Within DFT-r2SCAN, a Ga atom (bonded to 5 O; to 6 O without the defect; 2.35 Å from the defect) at interstitial H (charge -1; as a hydroxyl; nearest metals Zn at 2.2 Å, Zn at 2.3 Å, Ga at 2.4 Å, In at 2.7 Å and In at 3.0 Å) in amorphous InGaZnO₄ (remark: such values missed their lab check; a learned potential made the glass; it may ionize in a larger cell; metals trap two of the electrons, and in HSE06 such forms are almost never as stable as charge +1; includes a lasting rearrangement of the glass; the sign means little, as η is near 1) is found to have a ⁷¹Ga C_Q of 15.1 MHz and an electric-field-gradient (EFG) asymmetry η of 0.94.